iron silicide (Fe3Si2) in R-3m, (0001) biaxial strain, ε = -2.25% / HSE06 / D(E) averaged from about 0.2 eV below to about 0.2 eV above EF 0.227 states/eV per atom / spin polarization near the Fermi level 0.74 % / largest on-site spin moment 2.440 μ_B
tin telluride (SnTe2) in P63mc / LDA / D(E) averaged from about 0.2 eV below to about 0.2 eV above EF 0.508 states/eV per atom
Sc4SSe5 in C2/m, uniaxial strain ε = +0.8% along [100] / PBEsol / D(E) averaged from about 0.2 eV below to about 0.2 eV above EF 0.158 states/eV per atom / strain energy Es 0.391 meV per atom / uniaxial stress (tension positive) 0.815 GPa
lutetium bismuth oxide (LuBiO2) in R-3m, uniaxial strain ε = -0.75% along [0001] / r2SCAN / D(E) averaged from about 0.2 eV below to about 0.2 eV above EF 0.113 states/eV per atom / strain energy Es 0.794 meV per atom / uniaxial stress (tension positive) -1.793 GPa